Zr₁₀Ga₃Sb₃ (P6̄2m, No. 189) by DFT (r2SCAN) -> shear modulus 64 GPa, Young's modulus 162 GPa